{"compound": "CsGeTaS5", "space_group": "P-1", "system": "electrons", "method": "HSE06+SOC", "Seebeck coefficient at 600 K and a carrier concentration of 1e+18 cm⁻³ [μV/K]": -603, "Seebeck coefficient at 600 K and a carrier concentration of 1e+19 cm⁻³ [μV/K]": -405, "Seebeck coefficient at 600 K and a carrier concentration of 1e+20 cm⁻³ [μV/K]": -209, "Seebeck coefficient at 600 K and a carrier concentration of 1e+21 cm⁻³ [μV/K]": -41}
{"compound": "Ca3W2N6", "space_group": "No. 139", "system": "holes", "method": "r²SCAN+SOC", "remark": "The undoped crystal's own electrons and holes change the coefficient by 10 μV/K or more up to 10²¹ per cm³ at 300 K, up to 10²¹ at 600 K and up to 10²¹ at 900 K, and the second set's often at heavier doping and lower temperature too. Those values hang on the overlap, and on giving electrons and holes the same relaxation time. r2SCAN can close a real gap. HSE06 gives these bands no gap", "Seebeck coefficient at 600 K and a carrier concentration of 1e+18 cm⁻³ [μV/K]": 5, "Seebeck coefficient at 600 K and a carrier concentration of 1e+19 cm⁻³ [μV/K]": 5, "Seebeck coefficient at 600 K and a carrier concentration of 1e+20 cm⁻³ [μV/K]": 5, "Seebeck coefficient at 600 K and a carrier concentration of 1e+21 cm⁻³ [μV/K]": 8}
{"compound": "Cu3VTe3S", "space_group": "No. 160", "system": "holes", "method": "r²SCAN+SOC", "remark": "The undoped crystal's own electrons and holes change the coefficient by 10 μV/K or more up to 10¹⁸ per cm³ at 600 K and up to 10¹⁹ at 900 K, and the second set's often at heavier doping and lower temperature too. Those values hang on the gap, and on giving electrons and holes the same relaxation time. r2SCAN usually makes a gap too narrow. HSE06 gives these bands a gap of 0.99 eV", "Seebeck coefficient at 600 K and a carrier concentration of 1e+18 cm⁻³ [μV/K]": 407, "Seebeck coefficient at 600 K and a carrier concentration of 1e+19 cm⁻³ [μV/K]": 292, "Seebeck coefficient at 600 K and a carrier concentration of 1e+20 cm⁻³ [μV/K]": 137, "Seebeck coefficient at 600 K and a carrier concentration of 1e+21 cm⁻³ [μV/K]": 86}
{"compound": "KGeON", "space_group": "No. 29", "system": "conduction-band electrons", "method": "r²SCAN+SOC", "Seebeck coefficient at 600 K and a carrier concentration of 1e+18 cm⁻³ [μV/K]": -456, "Seebeck coefficient at 600 K and a carrier concentration of 1e+19 cm⁻³ [μV/K]": -263, "Seebeck coefficient at 600 K and a carrier concentration of 1e+20 cm⁻³ [μV/K]": -100}
{"compound": "tetragonal zirconium oxide", "system": "conduction-band electrons", "method": "r²SCAN+SOC", "Seebeck coefficient at 600 K and a carrier concentration of 1e+18 cm⁻³ [μV/K]": -588, "Seebeck coefficient at 600 K and a carrier concentration of 1e+19 cm⁻³ [μV/K]": -391, "Seebeck coefficient at 600 K and a carrier concentration of 1e+20 cm⁻³ [μV/K]": -205, "Seebeck coefficient at 600 K and a carrier concentration of 1e+21 cm⁻³ [μV/K]": -103}
{"compound": "ZnSnTeO6", "space_group": "P321", "system": "electrons", "method": "HSE06+SOC", "Seebeck coefficient at 600 K and a carrier concentration of 1e+18 cm⁻³ [μV/K]": -418, "Seebeck coefficient at 600 K and a carrier concentration of 1e+19 cm⁻³ [μV/K]": -226, "Seebeck coefficient at 600 K and a carrier concentration of 1e+20 cm⁻³ [μV/K]": -77}
{"compound": "α-HgI2", "space_group": "P42/nmc", "system": "holes", "method": "HSE06+SOC", "Seebeck coefficient at 600 K and a carrier concentration of 1e+18 cm⁻³ [μV/K]": 552, "Seebeck coefficient at 600 K and a carrier concentration of 1e+19 cm⁻³ [μV/K]": 358, "Seebeck coefficient at 600 K and a carrier concentration of 1e+20 cm⁻³ [μV/K]": 192, "Seebeck coefficient at 600 K and a carrier concentration of 1e+21 cm⁻³ [μV/K]": 92}
{"compound": "C4H6ClLiO6", "space_group": "No. 2", "system": "holes", "method": "r²SCAN+SOC", "remark": "The holes are so heavy that they may hop rather than move in bands, which the calculation assumes", "Seebeck coefficient at 600 K and a carrier concentration of 1e+18 cm⁻³ [μV/K]": 851, "Seebeck coefficient at 600 K and a carrier concentration of 1e+19 cm⁻³ [μV/K]": 652, "Seebeck coefficient at 600 K and a carrier concentration of 1e+20 cm⁻³ [μV/K]": 454, "Seebeck coefficient at 600 K and a carrier concentration of 1e+21 cm⁻³ [μV/K]": 253}
{"compound": "InTeBr", "space_group": "P21/c", "system": "electrons", "method": "HSE06+SOC", "Seebeck coefficient at 600 K and a carrier concentration of 1e+18 cm⁻³ [μV/K]": -593, "Seebeck coefficient at 600 K and a carrier concentration of 1e+19 cm⁻³ [μV/K]": -395, "Seebeck coefficient at 600 K and a carrier concentration of 1e+20 cm⁻³ [μV/K]": -206, "Seebeck coefficient at 600 K and a carrier concentration of 1e+21 cm⁻³ [μV/K]": -65}
{"compound": "CaPd3O4", "space_group": "Pm-3n", "system": "holes", "method": "r²SCAN+SOC", "remark": "The undoped crystal's own electrons and holes change the coefficient by 10 μV/K or more up to 10²⁰ per cm³ at 300 K, up to 10²¹ at 600 K and up to 10²¹ at 900 K, and the second set's often at heavier doping and lower temperature too. Those values, of which some even have their sign reversed, hang on the overlap, and on giving electrons and holes the same relaxation time. r2SCAN can close a real gap", "Seebeck coefficient at 600 K and a carrier concentration of 1e+18 cm⁻³ [μV/K]": 19, "Seebeck coefficient at 600 K and a carrier concentration of 1e+19 cm⁻³ [μV/K]": 21, "Seebeck coefficient at 600 K and a carrier concentration of 1e+20 cm⁻³ [μV/K]": 32, "Seebeck coefficient at 600 K and a carrier concentration of 1e+21 cm⁻³ [μV/K]": 92}
{"compound": "BaCaZnTe3", "space_group": "Cmcm", "system": "electrons", "method": "HSE06+SOC", "Seebeck coefficient at 600 K and a carrier concentration of 1e+18 cm⁻³ [μV/K]": -477, "Seebeck coefficient at 600 K and a carrier concentration of 1e+19 cm⁻³ [μV/K]": -283, "Seebeck coefficient at 600 K and a carrier concentration of 1e+20 cm⁻³ [μV/K]": -117}
{"compound": "normal spinel dimagnesium titanate", "space_group": "No. 227", "system": "holes", "method": "r²SCAN+SOC", "Seebeck coefficient at 600 K and a carrier concentration of 1e+18 cm⁻³ [μV/K]": 889, "Seebeck coefficient at 600 K and a carrier concentration of 1e+19 cm⁻³ [μV/K]": 690, "Seebeck coefficient at 600 K and a carrier concentration of 1e+20 cm⁻³ [μV/K]": 492, "Seebeck coefficient at 600 K and a carrier concentration of 1e+21 cm⁻³ [μV/K]": 295}
{"compound": "cubic spinel cadmium indium oxide", "system": "conduction-band electrons", "method": "r²SCAN+SOC", "Seebeck coefficient at 600 K and a carrier concentration of 1e+18 cm⁻³ [μV/K]": -380, "Seebeck coefficient at 600 K and a carrier concentration of 1e+19 cm⁻³ [μV/K]": -192, "Seebeck coefficient at 600 K and a carrier concentration of 1e+20 cm⁻³ [μV/K]": -62}
{"compound": "KZn4Sb3O12", "space_group": "No. 146", "system": "holes", "method": "HSE06+SOC", "remark": "The holes are so heavy that they may hop rather than move in bands, which the calculation assumes", "Seebeck coefficient at 600 K and a carrier concentration of 1e+18 cm⁻³ [μV/K]": 857, "Seebeck coefficient at 600 K and a carrier concentration of 1e+19 cm⁻³ [μV/K]": 658, "Seebeck coefficient at 600 K and a carrier concentration of 1e+20 cm⁻³ [μV/K]": 460, "Seebeck coefficient at 600 K and a carrier concentration of 1e+21 cm⁻³ [μV/K]": 262}
{"compound": "SrYAuTe3", "space_group": "P21/m", "system": "electrons", "method": "r²SCAN+SOC", "remark": "The undoped crystal's own electrons and holes change the coefficient by 10 μV/K or more up to 10¹⁸ per cm³ at 600 K and up to 10¹⁹ at 900 K, and the second set's often at heavier doping and lower temperature too. Those values hang on the gap, and on giving electrons and holes the same relaxation time. r2SCAN usually makes a gap too narrow. HSE06 gives these bands a gap of 0.79 eV", "Seebeck coefficient at 600 K and a carrier concentration of 1e+18 cm⁻³ [μV/K]": -434, "Seebeck coefficient at 600 K and a carrier concentration of 1e+19 cm⁻³ [μV/K]": -292, "Seebeck coefficient at 600 K and a carrier concentration of 1e+20 cm⁻³ [μV/K]": -124}
{"compound": "CdGaAsS", "space_group": "No. 160", "system": "conduction-band electrons", "method": "r²SCAN+SOC", "Seebeck coefficient at 600 K and a carrier concentration of 1e+18 cm⁻³ [μV/K]": -267, "Seebeck coefficient at 600 K and a carrier concentration of 1e+19 cm⁻³ [μV/K]": -108}
{"compound": "vanadyl trifluoride", "space_group": "No. 14", "system": "conduction-band electrons", "method": "HSE06+SOC", "remark": "The electrons are so heavy that they may hop rather than move in bands, which the calculation assumes", "Seebeck coefficient at 600 K and a carrier concentration of 1e+18 cm⁻³ [μV/K]": -834, "Seebeck coefficient at 600 K and a carrier concentration of 1e+19 cm⁻³ [μV/K]": -635, "Seebeck coefficient at 600 K and a carrier concentration of 1e+20 cm⁻³ [μV/K]": -436, "Seebeck coefficient at 600 K and a carrier concentration of 1e+21 cm⁻³ [μV/K]": -235}
{"compound": "Li3SmBi2", "space_group": "No. 164", "system": "holes", "method": "HSE06 hybrid DFT", "Seebeck coefficient at 600 K and a carrier concentration of 1e+18 cm⁻³ [μV/K]": 0, "Seebeck coefficient at 600 K and a carrier concentration of 1e+19 cm⁻³ [μV/K]": 22, "Seebeck coefficient at 600 K and a carrier concentration of 1e+20 cm⁻³ [μV/K]": 78}
{"compound": "Ba2MgO3", "space_group": "No. 15", "system": "conduction-band electrons", "method": "HSE06+SOC", "Seebeck coefficient at 600 K and a carrier concentration of 1e+18 cm⁻³ [μV/K]": -690, "Seebeck coefficient at 600 K and a carrier concentration of 1e+19 cm⁻³ [μV/K]": -492, "Seebeck coefficient at 600 K and a carrier concentration of 1e+20 cm⁻³ [μV/K]": -295, "Seebeck coefficient at 600 K and a carrier concentration of 1e+21 cm⁻³ [μV/K]": -111}
{"compound": "BaTi5O11", "space_group": "P21/c", "system": "electrons", "method": "r²SCAN+SOC", "Seebeck coefficient at 600 K and a carrier concentration of 1e+18 cm⁻³ [μV/K]": -718, "Seebeck coefficient at 600 K and a carrier concentration of 1e+19 cm⁻³ [μV/K]": -519, "Seebeck coefficient at 600 K and a carrier concentration of 1e+20 cm⁻³ [μV/K]": -323, "Seebeck coefficient at 600 K and a carrier concentration of 1e+21 cm⁻³ [μV/K]": -137}
{"compound": "Au2SbS2", "space_group": "C2/m", "system": "electrons", "method": "HSE06+SOC", "Seebeck coefficient at 600 K and a carrier concentration of 1e+18 cm⁻³ [μV/K]": -548, "Seebeck coefficient at 600 K and a carrier concentration of 1e+19 cm⁻³ [μV/K]": -349, "Seebeck coefficient at 600 K and a carrier concentration of 1e+20 cm⁻³ [μV/K]": -155}
{"compound": "BaBi2Ta2O9", "space_group": "I4/mmm", "system": "electrons", "method": "r²SCAN+SOC", "Seebeck coefficient at 600 K and a carrier concentration of 1e+18 cm⁻³ [μV/K]": -626, "Seebeck coefficient at 600 K and a carrier concentration of 1e+19 cm⁻³ [μV/K]": -428, "Seebeck coefficient at 600 K and a carrier concentration of 1e+20 cm⁻³ [μV/K]": -236, "Seebeck coefficient at 600 K and a carrier concentration of 1e+21 cm⁻³ [μV/K]": -65}
{"compound": "MgCdGe2As4", "space_group": "No. 82", "system": "conduction-band electrons", "method": "r²SCAN+SOC", "Seebeck coefficient at 600 K and a carrier concentration of 1e+18 cm⁻³ [μV/K]": -259, "Seebeck coefficient at 600 K and a carrier concentration of 1e+19 cm⁻³ [μV/K]": -111, "Seebeck coefficient at 600 K and a carrier concentration of 1e+20 cm⁻³ [μV/K]": -110}
{"compound": "Ge3As2Se6", "space_group": "No. 166", "system": "holes", "method": "r²SCAN+SOC", "remark": "The undoped crystal's own electrons and holes change the coefficient by 10 μV/K or more up to 10¹⁹ per cm³ at 600 K and up to 10²⁰ at 900 K, and the second set's often at heavier doping and lower temperature too. Those values hang on the gap, and on giving electrons and holes the same relaxation time. r2SCAN usually makes a gap too narrow. HSE06 gives these bands a gap of 0.54 eV", "Seebeck coefficient at 600 K and a carrier concentration of 1e+18 cm⁻³ [μV/K]": 79, "Seebeck coefficient at 600 K and a carrier concentration of 1e+19 cm⁻³ [μV/K]": 301, "Seebeck coefficient at 600 K and a carrier concentration of 1e+20 cm⁻³ [μV/K]": 197, "Seebeck coefficient at 600 K and a carrier concentration of 1e+21 cm⁻³ [μV/K]": 90}
{"compound": "CsCl-type ruthenium monosilicide", "space_group": "No. 221", "system": "conduction-band electrons", "method": "r²SCAN+SOC", "remark": "The undoped crystal's own electrons and holes change the coefficient by 10 μV/K or more up to 10²¹ per cm³ at 300 K, up to 10²¹ at 600 K and up to 10²¹ at 900 K, and the second set's often at heavier doping and lower temperature too. Those values hang on the overlap, and on giving electrons and holes the same relaxation time. HSE06 gives these bands no gap", "Seebeck coefficient at 600 K and a carrier concentration of 1e+18 cm⁻³ [μV/K]": -11, "Seebeck coefficient at 600 K and a carrier concentration of 1e+19 cm⁻³ [μV/K]": -11, "Seebeck coefficient at 600 K and a carrier concentration of 1e+20 cm⁻³ [μV/K]": -11, "Seebeck coefficient at 600 K and a carrier concentration of 1e+21 cm⁻³ [μV/K]": -9}
{"compound": "holmium oxysulfide", "space_group": "No. 164", "system": "holes", "method": "HSE06 hybrid DFT", "Seebeck coefficient at 600 K and a carrier concentration of 1e+18 cm⁻³ [μV/K]": 687, "Seebeck coefficient at 600 K and a carrier concentration of 1e+19 cm⁻³ [μV/K]": 489, "Seebeck coefficient at 600 K and a carrier concentration of 1e+20 cm⁻³ [μV/K]": 292, "Seebeck coefficient at 600 K and a carrier concentration of 1e+21 cm⁻³ [μV/K]": 105}
{"compound": "CsAg3S2", "space_group": "No. 12", "system": "conduction-band electrons", "method": "HSE06+SOC", "Seebeck coefficient at 600 K and a carrier concentration of 1e+18 cm⁻³ [μV/K]": -425, "Seebeck coefficient at 600 K and a carrier concentration of 1e+19 cm⁻³ [μV/K]": -234, "Seebeck coefficient at 600 K and a carrier concentration of 1e+20 cm⁻³ [μV/K]": -86}
{"compound": "matsubaraite (Sr4Ti5Si4O22)", "space_group": "No. 12", "system": "holes", "method": "HSE06+SOC", "remark": "The holes are so heavy that they may hop rather than move in bands, which the calculation assumes", "Seebeck coefficient at 600 K and a carrier concentration of 1e+18 cm⁻³ [μV/K]": 726, "Seebeck coefficient at 600 K and a carrier concentration of 1e+19 cm⁻³ [μV/K]": 527, "Seebeck coefficient at 600 K and a carrier concentration of 1e+20 cm⁻³ [μV/K]": 328, "Seebeck coefficient at 600 K and a carrier concentration of 1e+21 cm⁻³ [μV/K]": 127}
{"compound": "lithium phosphinate", "space_group": "No. 12", "system": "holes", "method": "HSE06+SOC", "Seebeck coefficient at 600 K and a carrier concentration of 1e+18 cm⁻³ [μV/K]": 792, "Seebeck coefficient at 600 K and a carrier concentration of 1e+19 cm⁻³ [μV/K]": 594, "Seebeck coefficient at 600 K and a carrier concentration of 1e+20 cm⁻³ [μV/K]": 396, "Seebeck coefficient at 600 K and a carrier concentration of 1e+21 cm⁻³ [μV/K]": 200}
{"compound": "Sc2SiS", "space_group": "No. 166", "system": "conduction-band electrons", "method": "r²SCAN+SOC", "remark": "The undoped crystal's own electrons and holes change the coefficient by 10 μV/K or more up to 10²¹ per cm³ at 300 K, up to 10²¹ at 600 K and up to 10²¹ at 900 K, and the second set's often at heavier doping and lower temperature too. Those values hang on the overlap, and on giving electrons and holes the same relaxation time. r2SCAN can close a real gap. HSE06 gives these bands no gap", "Seebeck coefficient at 600 K and a carrier concentration of 1e+18 cm⁻³ [μV/K]": -11, "Seebeck coefficient at 600 K and a carrier concentration of 1e+19 cm⁻³ [μV/K]": -11, "Seebeck coefficient at 600 K and a carrier concentration of 1e+20 cm⁻³ [μV/K]": -12, "Seebeck coefficient at 600 K and a carrier concentration of 1e+21 cm⁻³ [μV/K]": -14}
{"compound": "AgPtF5", "space_group": "No. 15", "system": "conduction-band electrons", "method": "r²SCAN+SOC", "remark": "The undoped crystal's own electrons and holes change the coefficient by 10 μV/K or more up to 10¹⁹ per cm³ at 600 K and up to 10²⁰ at 900 K, and the second set's often at heavier doping and lower temperature too. Those values hang on the gap, and on giving electrons and holes the same relaxation time. r2SCAN usually makes a gap too narrow. HSE06 gives these bands a gap of 1.82 eV", "Seebeck coefficient at 600 K and a carrier concentration of 1e+18 cm⁻³ [μV/K]": -410, "Seebeck coefficient at 600 K and a carrier concentration of 1e+19 cm⁻³ [μV/K]": -472, "Seebeck coefficient at 600 K and a carrier concentration of 1e+20 cm⁻³ [μV/K]": -384, "Seebeck coefficient at 600 K and a carrier concentration of 1e+21 cm⁻³ [μV/K]": -184}
{"compound": "stillwellite-type calcium borophosphate", "system": "conduction-band electrons", "method": "r²SCAN+SOC", "Seebeck coefficient at 600 K and a carrier concentration of 1e+18 cm⁻³ [μV/K]": -502, "Seebeck coefficient at 600 K and a carrier concentration of 1e+19 cm⁻³ [μV/K]": -306, "Seebeck coefficient at 600 K and a carrier concentration of 1e+20 cm⁻³ [μV/K]": -130}